At the DFT-r2SCAN level, TiVGe2Si2 (F222) shows a near-Fermi-level density of states (DOS, window half-width ≈ 0.2 eV) of 0.322 states/eV per atom. According to DFT-PBEsol, MgZnSiO4 (I2_12_12_1) (applied [010]–[100] shear of +1.5%) has an average distance from each atom to its closest neighbor of 1.738 Å, a minimum first-shell distance around Mg of 1.965 Å and a largest Mg–ligand distance in the first coordination shell of 1.975 Å. According to rev-vdW-DF2, HS (Fm-3m) has a near-Fermi-level density of states (DOS, window half-width ≈ 0.2 eV) of 0.471 states/eV per atom, a mean Fermi speed of 8.630 10⁵ m/s and a relative energy vs. the P41212 polymorph of 1133 meV atom⁻¹. At the DFT-PBE level, a 2D form of TaS2 (tantalum sulfide) (remark: without LO-TO splitting) shows a highest-frequency Γ mode without LO–TO splitting of 385 cm-1.